First-principles data

Crystal  Symmetry  Functional  Result
Cd2HgS2Se  No. 156  PBE  crystallographic density Dx 5.691 g/cm^3; avg. NN distance rNN 2.593 Å; cell parameter a 4.278 Å; cell parameter along the c axis 10.47 Å; mean Hg-site bond distance (CN = 4) 2.633 Å
HfSi5Ge5C  No. 8  PBEsol  crystallographic density Dx 4.754 g/cm^3; avg. NN distance rNN 2.249 Å; cell parameter a 12.57 Å; cell length b 3.889 Å; cell parameter along the c axis 10.91 Å; β (conventional cell) 114.7 °